Calculated properties

r2SCAN predicts that scandium sulfide (Sc₂S) in R-3m, no. 166 has a Wulff-averaged surface energy of 0.858 J m⁻², a fraction of the Wulff shape covered by the predominant {hkl} family of 88 %, a flatness of the Wulff polyhedron of 1.01, an elongation of the Wulff shape of 1, a sphericity of the Wulff shape of 0.83 and a formation energy of a 5 nm nanoparticle of -1.210 eV/atom.
r2SCAN gives intermetallic ScCuIn₂ in Cmcm, no. 63 a Wulff-averaged surface energy of 0.94 J m⁻², a fraction of the Wulff shape covered by the predominant {hkl} family of 26 %, a flatness of the Wulff polyhedron of 1.16, an elongation of the Wulff shape of 1.07, a sphericity of the Wulff shape of 0.94 and a formation energy of a 5 nm nanoparticle of -0.181 eV/atom.
r2SCAN+rVV10 predicts that Sc4C2S in R-3m has a Wulff-averaged surface energy of 1.25 J m⁻², a flatness of the Wulff polyhedron of 1.287, an elongation of the Wulff shape of 1 and a formation energy of a 5 nm nanoparticle of -0.980 eV/atom.
r2SCAN predicts that titanium aluminum silicide (TiAl₂Si) in I-4m2, no. 119 has a Wulff-averaged surface energy of 1.445 J m⁻², a flatness of the Wulff polyhedron of 1, an elongation of the Wulff shape of 1.13, a sphericity of the Wulff shape of 0.92 and a formation energy of a 5 nm nanoparticle of -0.247 eV/atom.
r2SCAN+U+rVV10 gives Ti₂GeO₆ in P-31m, no. 162 a Wulff-averaged surface energy of 0.93 J m⁻², a fraction of the Wulff shape covered by the predominant {hkl} family of 62 %, a flatness of the Wulff polyhedron of 1.8, an elongation of the Wulff shape of 1, a sphericity of the Wulff shape of 0.90 and a formation energy of a 5 nm nanoparticle of -2.645 eV/atom.
r2SCAN+rVV10 gives intermetallic Sc₂MgHf in Pmm2, no. 25 a Wulff-averaged surface energy of 1.42 J m⁻², a flatness of the Wulff polyhedron of 1.02, an elongation of the Wulff shape of 1.04, a sphericity of the Wulff shape of 0.96 and a formation energy of a 5 nm nanoparticle of 0.358 eV/atom.
r2SCAN gives intermetallic Ti₂MoHg in Fm-3m, no. 225 a Wulff-averaged surface energy of 1.98 J m⁻², a fraction of the Wulff shape covered by the predominant {hkl} family of 56 %, a flatness of the Wulff polyhedron of 1, an elongation of the Wulff shape of 1, a sphericity of the Wulff shape of 0.96 and a formation energy of a 5 nm nanoparticle of 0.202 eV/atom.
r2SCAN gives gadolinium scandium nitride (GdSc₂N₃) in P-3m1, no. 164 a Wulff-averaged surface energy of 1.106 J m⁻², a fraction of the Wulff shape covered by the predominant {hkl} family of 100 %, a flatness of the Wulff polyhedron of 1, an elongation of the Wulff shape of 1, a sphericity of the Wulff shape of 0.81 and a formation energy of a 5 nm nanoparticle of -1.841 eV/atom.
r2SCAN+rVV10 predicts that ScVSi in Immm has a Wulff-averaged surface energy of 1.701 J m⁻², a fraction of the Wulff shape covered by the predominant {hkl} family of 48 %, a flatness of the Wulff polyhedron of 1.48, an elongation of the Wulff shape of 1.03, a sphericity of the Wulff shape of 0.88 and a formation energy of a 5 nm nanoparticle of -0.422 eV/atom.
PBEsol gives Hf5BN4 in I4/m a Wulff-averaged surface energy of 1.801 J m⁻², a flatness of the Wulff polyhedron of 1, an elongation of the Wulff shape of 1.03, a sphericity of the Wulff shape of 0.82 and a formation energy of a 5 nm nanoparticle of -1.484 eV/atom.
r2SCAN predicts that CrB-type VB in Cmcm (face: (0 1 0)) has a Wulff-averaged surface energy of 3.77 J m⁻², a fraction of the Wulff shape covered by the predominant {hkl} family of 53 %, a flatness of the Wulff polyhedron of 1.03, an elongation of the Wulff shape of 1.05, a sphericity of the Wulff shape of 0.93 and a formation energy of a 5 nm nanoparticle of -0.647 eV/atom.
r2SCAN+D4 predicts that Nb2Se2S in P21/m has a Wulff-averaged surface energy of 0.44 J m⁻², a fraction of the Wulff shape covered by the predominant {hkl} family of 57 %, a flatness of the Wulff polyhedron of 2.63, an elongation of the Wulff shape of 1.01, a sphericity of the Wulff shape of 0.73 and a formation energy of a 5 nm nanoparticle of -0.984 eV/atom.
r2SCAN gives MoOsBe in Pnma a Wulff-averaged surface energy of 3.15 J m⁻², a fraction of the Wulff shape covered by the predominant {hkl} family of 19 %, a flatness of the Wulff polyhedron of 1, an elongation of the Wulff shape of 1.06, a sphericity of the Wulff shape of 0.96 and a formation energy of a 5 nm nanoparticle of 0.152 eV/atom.
PBEsol gives Sc4TiN5 in Immm a Wulff-averaged surface energy of 1.352 J m⁻², a flatness of the Wulff polyhedron of 1.01, an elongation of the Wulff shape of 1, a sphericity of the Wulff shape of 0.81 and a formation energy of a 5 nm nanoparticle of -1.913 eV/atom.
r2SCAN gives ordered V₅Ge₁.₅Si₁.₅ in Fmm2, no. 42 a Wulff-averaged surface energy of 2.28 J m⁻², a fraction of the Wulff shape covered by the predominant {hkl} family of 30 %, a flatness of the Wulff polyhedron of 1.125, an elongation of the Wulff shape of 1, a sphericity of the Wulff shape of 0.97 and a formation energy of a 5 nm nanoparticle of -0.304 eV/atom.
r2SCAN gives lanthanum germanide (La₅Ge₃) in P6₃/mcm, no. 193 (face: (0 0 1)) a Wulff-averaged surface energy of 0.86 J m⁻², a flatness of the Wulff polyhedron of 1.19, an elongation of the Wulff shape of 1, a sphericity of the Wulff shape of 0.98, a formation energy of a 5 nm nanoparticle of -0.610 eV/atom and an area fraction of {001} facets in the Wulff shape of 2 %.